First-principles data

the dissociation of Mo(C2H4)⁺ into Mo⁺ and C2H4 in the gas phase was studied in ωB97M-V//ωB97X-D3(BJ) (remark: not checked against measurements), where its dissociation energy at 0 K equals 1.37 eV. Within ωB97M-V//ωB97X-D3(BJ), the gas-phase dissociation InMe(OSiMe3)⁻ → In(OSiMe3) + CH3⁻ (remark: not checked against measurements) is found to have a dissociation energy at 0 K of 2.47 eV. Within ωB97M-V//ωB97X-D3(BJ), the gas-phase dissociation ZnCl(NMe2)⁺ → ZnCl + NMe2⁺ (remark: not checked against measurements; unsure, as CCSD(T) disagrees; a ground state's spin is unsure; the ion is taken intact, though it has a lower isomer) is found to have a dissociation energy at 0 K of 3.74 eV. Within ωB97M-V//ωB97X-D3(BJ), the gas-phase dissociation NbMe4⁺ → NbMe3 + CH3⁺ (remark: not checked against measurements) is found to have a dissociation energy at 0 K of 6.43 eV. the gas-phase dissociation WCp(NO)⁺ → W(NO) + Cp⁺ was studied in ωB97M-V//ωB97X-D3(BJ) (remark: not checked against measurements; spin-contaminated; a ground state's spin is unsure), where its dissociation energy at 0 K equals 6.12 eV. the gas-phase dissociation Cl2⁻ → Cl⁻ + Cl (parent molecule: chlorine) was studied in ωB97M-V//ωB97X-D3(BJ) (remark: not checked against measurements), where its dissociation energy at 0 K equals 1.36 eV. Within ωB97M-V//ωB97X-D3(BJ), the gas-phase dissociation GaO⁻ → Ga + O⁻ (remark: not checked against measurements) is found to have a dissociation energy at 0 K of 5.07 eV. Within ωB97M-V//ωB97X-D3(BJ), the gas-phase dissociation TaCl4(OiPr)⁺ → TaCl3(OiPr)⁺ + Cl (remark: not checked against measurements) is found to have a dissociation energy at 0 K of 0.54 eV. Within ωB97M-V//ωB97X-D3(BJ), the unimolecular decomposition Pd(PF3)2⁻ → PF3 + Pd(PF3)⁻ in vacuum (remark: not checked against measurements) is found to have a dissociation energy at 0 K of 1.32 eV. Within ωB97M-V//ωB97X-D3(BJ), gas-phase cleavage of RuH(PF3)2⁺ into RuH(PF3) and PF3 with charge retention on PF3 (remark: not checked against measurements) is found to have a dissociation energy at 0 K of 5.78 eV. the gas-phase dissociation InH2(NEt2)⁻ → InH2 + NEt2⁻ was studied in ωB97M-V//ωB97X-D3(BJ) (remark: not checked against measurements), where its dissociation energy at 0 K equals 2.44 eV. the dissociation of gaseous PHBr2⁺ into PBr2 and H⁺ was studied in ωB97M-V//ωB97X-D3(BJ) (remark: not checked against measurements), where its dissociation energy at 0 K equals 7.12 eV. Within ωB97M-V//ωB97X-D3(BJ), the gas-phase dissociation Ti(OEt)⁺ → Ti + OEt⁺ (rearranged) (remark: not checked against measurements; a ground state's spin is unsure) is found to have a dissociation energy at 0 K of 4.07 eV. the gas-phase dissociation Y(SiH3)3⁺ (rearranged) → Y(SiH3)2⁺ + SiH3 was studied in ωB97M-V//ωB97X-D3(BJ) (remark: not checked against measurements; a ground state's spin is unsure), where its dissociation energy at 0 K equals 2.24 eV. the gas-phase dissociation Ru(CO)3(PMe3)⁻ → Ru(CO)2(PMe3)⁻ + CO was studied in ωB97M-V//ωB97X-D3(BJ) (remark: not checked against measurements), where its dissociation energy at 0 K equals 1.98 eV. bond cleavage in gaseous PO2Cl⁻ yielding PO2⁻ and a neutral Cl atom was studied in ωB97M-V//ωB97X-D3(BJ) (remark: not checked against measurements), where its dissociation energy at 0 K equals 2.16 eV. the HfF⁺ + O dissociation pathway of isolated HfOF⁺ was studied in ωB97M-V//ωB97X-D3(BJ) (remark: not checked against measurements; spin-contaminated), where its dissociation energy at 0 K equals 6.45 eV. Within ωB97M-V//ωB97X-D3(BJ), the gas-phase dissociation SiMe3(acac)⁺ (in loosely held pieces) → SiMe2(acac) + CH3⁺ (acac: acetylacetonato) (remark: not checked against measurements) is found to have a dissociation energy at 0 K of 4.41 eV. the gas-phase dissociation ZnMe(NiPr2)⁻ → Zn(NiPr2)⁻ + CH3 was studied in ωB97M-V//ωB97X-D3(BJ) (remark: not checked against measurements; the ion is at best metastable), where its dissociation energy at 0 K equals 1.55 eV. Within ωB97M-V//ωB97X-D3(BJ), the gas-phase dissociation GaMe2(CH2Ph)⁻ → GaMe2 + CH2Ph⁻ (remark: not checked against measurements) is found to have a dissociation energy at 0 K of 2.03 eV. Within ωB97M-V//ωB97X-D3(BJ), gas-phase bond cleavage in SiI3⁻ yielding SiI2 + I⁻ (remark: not checked against measurements) is found to have a dissociation energy at 0 K of 1.81 eV. Within ωB97M-V//ωB97X-D3(BJ), the gas-phase dissociation In(NMe2)⁺ → In⁺ + NMe2 (remark: not checked against measurements) is found to have a dissociation energy at 0 K of 1.33 eV. the gas-phase dissociation BHMe2⁺ → BMe2 + H⁺ was studied in ωB97M-V//ωB97X-D3(BJ) (remark: not checked against measurements), where its dissociation energy at 0 K equals 7.73 eV. Within ωB97M-V//ωB97X-D3(BJ), the gas-phase dissociation W(iPr)F5⁺ (in loosely held pieces) → WF5⁺ + iPr (remark: not checked against measurements; DFT may falsely share the charge between the ion's pieces) is found to have a dissociation energy at 0 K of 2.39 eV. Within ωB97M-V//ωB97X-D3(BJ), the gas-phase dissociation SnMeF2⁺ → SnF2 + CH3⁺ (remark: not checked against measurements) is found to have a dissociation energy at 0 K of 2.15 eV. Within ωB97M-V//ωB97X-D3(BJ), the gas-phase dissociation TiF4(NMe3)⁻ → TiF3(NMe3)⁻ + F (remark: not checked against measurements; a ground state's spin is unsure; spin-contaminated) is found to have a dissociation energy at 0 K of 6.57 eV. the dissociation of gaseous BI2⁺ into BI and I⁺ was studied in ωB97M-V//ωB97X-D3(BJ) (remark: not checked against measurements), where its dissociation energy at 0 K equals 5.57 eV. the gas-phase dissociation HfCl(OMe)⁻ → HfCl⁻ + OCH3 was studied in ωB97M-V//ωB97X-D3(BJ) (remark: not checked against measurements), where its dissociation energy at 0 K equals 5.65 eV. Within ωB97M-V//ωB97X-D3(BJ), the gas-phase dissociation MoEt⁻ → Mo + C2H5⁻ (remark: not checked against measurements) is found to have a dissociation energy at 0 K of 2.65 eV. the loss of neutral In from gas-phase In(NH3)⁺ to give NH3⁺ was studied in ωB97M-V//ωB97X-D3(BJ) (remark: not checked against measurements), where its dissociation energy at 0 K equals 5.44 eV. Within ωB97M-V//ωB97X-D3(BJ), the gas-phase dissociation Zn(OH)(Me-amd)⁻ → Zn(Me-amd) + OH⁻ (Me-amd: N,N'-dimethylacetamidinato) (remark: not checked against measurements; the ion is at best metastable; a dipole-bound anion wouldn't show in this basis) is found to have a dissociation energy at 0 K of 2.27 eV. gas-phase cleavage of Ta(NH2)2⁺ into Ta(NH2) and NH2 with charge retention on NH2 was studied in ωB97M-V//ωB97X-D3(BJ) (remark: not checked against measurements; a ground state's spin is unsure), where its dissociation energy at 0 K equals 8.99 eV.